First-principles data

crystal & symmetry & case & theory & density of states N(E) averaged over approximately EF ± 0.2 eV [states/eV per atom] \\
\hline
trigonal Hf4Si2CO & P-3m1 & - & LDA & 0.344 \\
tetragonal ZrNi2Si2 & I4/mmm & +4.5% shear strain between [100] and [001] & mBEEF & 0.530 \\